According to DFT-r2SCAN, rhombohedral SnPbF<sub>6</sub> [#148] has a mean Bader atomic volume of lead of 22.6 Å³, a mean Bader atomic volume of tin of 9.3 Å³ and a mean Bader atomic volume of fluorine of 17.3 Å³.

At the DFT-r2SCAN level, orthorhombic InCu<sub>3</sub>Ni<sub>4</sub> [#51] shows a mean Bader atomic volume of nickel of 11.7 Å³, a mean Bader atomic volume of copper of 11.4 Å³ and a mean Bader atomic volume of indium of 14.4 Å³.

According to DFT-r2SCAN, orthorhombic InMnYS<sub>3</sub> [#62] has a mean Bader atomic volume of yttrium of 14.9 Å³, a mean Bader atomic volume of manganese of 12.5 Å³, a mean Bader atomic volume of indium of 25.6 Å³ and a mean Bader atomic volume of sulfur of 27.7 Å³.

According to DFT-r2SCAN, hexagonal Tl<sub>3</sub>Y<sub>5</sub> [#193] has a mean Bader atomic volume of yttrium of 21.1 Å³ and a mean Bader atomic volume of thallium of 43.0 Å³.

According to DFT-r2SCAN, orthorhombic Ru<sub>2</sub>LaP [#63] has a mean Bader atomic volume of lanthanum of 20.1 Å³, a mean Bader atomic volume of ruthenium of 18.7 Å³ and a mean Bader atomic volume of phosphorus of 15.6 Å³.

At the r2SCAN+rVV10 level, monoclinic RaCs<sub>2</sub>I<sub>4</sub> [#12] shows a mean Bader atomic volume of cesium of 41.7 Å³, a mean Bader atomic volume of radium of 34.1 Å³ and a mean Bader atomic volume of iodine of 59.7 Å³.

At the r2SCAN+rVV10 level, Mg7InBi6 [R3] shows a mean Bader atomic volume of magnesium of 8.6 Å³, a mean Bader atomic volume of indium of 24.1 Å³ and a mean Bader atomic volume of bismuth of 56.0 Å³.

According to r2SCAN+rVV10, CsLiPaS3 [Cmcm] has a mean Bader atomic volume of cesium of 37.2 Å³, a mean Bader atomic volume of lithium of 3.4 Å³, a mean Bader atomic volume of protactinium of 20.5 Å³ and a mean Bader atomic volume of sulfur of 34.2 Å³.

At the DFT-r2SCAN level, Ba3Cu11 [Immm] shows a mean Bader atomic volume of barium of 27.0 Å³ and a mean Bader atomic volume of copper of 17.3 Å³.

At the r2SCAN+U level, monoclinic CrScCa<sub>2</sub>O<sub>6</sub> [#14] shows a mean Bader atomic volume of calcium of 11.4 Å³, a mean Bader atomic volume of scandium of 8.1 Å³, a mean Bader atomic volume of chromium of 6.2 Å³ and a mean Bader atomic volume of oxygen of 12.7 Å³.

According to DFT-r2SCAN, tetragonal Al<sub>5</sub>NiMn<sub>4</sub> [#123] has a mean Bader atomic volume of manganese of 15.7 Å³, a mean Bader atomic volume of nickel of 18.3 Å³ and a mean Bader atomic volume of aluminum of 10.6 Å³.

According to DFT-r2SCAN, orthorhombic NiCoGe<sub>2</sub> [#26] has a mean Bader atomic volume of cobalt of 11.6 Å³, a mean Bader atomic volume of nickel of 12.0 Å³ and a mean Bader atomic volume of germanium of 14.4 Å³.

At the DFT-r2SCAN level, HfTaAl2 [P4/mmm] shows a mean Bader atomic volume of hafnium of 15.7 Å³, a mean Bader atomic volume of tantalum of 22.0 Å³ and a mean Bader atomic volume of aluminum of 16.1 Å³.

At the DFT-r2SCAN level, SrNiIrP2 [I-4m2] shows a mean Bader atomic volume of strontium of 18.5 Å³, a mean Bader atomic volume of nickel of 11.9 Å³, a mean Bader atomic volume of iridium of 19.7 Å³ and a mean Bader atomic volume of phosphorus of 19.8 Å³.

At the DFT-r2SCAN level, MgRhIn3 [Cmcm] shows a mean Bader atomic volume of magnesium of 7.2 Å³, a mean Bader atomic volume of rhodium of 24.5 Å³ and a mean Bader atomic volume of indium of 24.6 Å³.

At the r2SCAN+U level, monoclinic InAu<sub>2</sub>NiO<sub>6</sub> [#15] shows a mean Bader atomic volume of nickel of 8.2 Å³, a mean Bader atomic volume of gold of 16.1 Å³, a mean Bader atomic volume of indium of 12.1 Å³ and a mean Bader atomic volume of oxygen of 11.0 Å³.

According to DFT-r2SCAN, Pt3CuZn6 [P21/m] has a mean Bader atomic volume of platinum of 19.1 Å³, a mean Bader atomic volume of copper of 12.6 Å³ and a mean Bader atomic volume of zinc of 11.4 Å³.

According to r2SCAN+rVV10, orthorhombic Bi<sub>2</sub>Sn<sub>5</sub>Y<sub>3</sub> [#65] has a mean Bader atomic volume of yttrium of 17.5 Å³, a mean Bader atomic volume of tin of 30.7 Å³ and a mean Bader atomic volume of bismuth of 31.5 Å³.

At the DFT-r2SCAN level, orthorhombic MnVB<sub>3</sub> [#63] shows a mean Bader atomic volume of vanadium of 7.9 Å³, a mean Bader atomic volume of manganese of 9.0 Å³ and a mean Bader atomic volume of boron of 7.7 Å³.

At the DFT-r2SCAN level, V4Cr3Ir [P4/mmm] shows a mean Bader atomic volume of vanadium of 10.6 Å³, a mean Bader atomic volume of chromium of 13.2 Å³ and a mean Bader atomic volume of iridium of 21.7 Å³.

At the DFT-r2SCAN level, monoclinic CuPt<sub>3</sub>Pd<sub>6</sub> [#11] shows a mean Bader atomic volume of palladium of 14.5 Å³, a mean Bader atomic volume of platinum of 16.3 Å³ and a mean Bader atomic volume of copper of 11.2 Å³.

At the r2SCAN+rVV10 level, NiSb2Se4 [C2/m] shows a mean Bader atomic volume of nickel of 11.8 Å³, a mean Bader atomic volume of antimony of 24.1 Å³ and a mean Bader atomic volume of selenium of 28.4 Å³.

At the DFT-r2SCAN level, Sc2AlCrS6 [R3] shows a mean Bader atomic volume of scandium of 10.1 Å³, a mean Bader atomic volume of aluminum of 4.9 Å³, a mean Bader atomic volume of chromium of 10.0 Å³ and a mean Bader atomic volume of sulfur of 26.1 Å³.

At the DFT-r2SCAN level, LaYAuZn [F-43m] shows a mean Bader atomic volume of lanthanum of 23.0 Å³, a mean Bader atomic volume of yttrium of 17.6 Å³, a mean Bader atomic volume of gold of 33.0 Å³ and a mean Bader atomic volume of zinc of 26.0 Å³.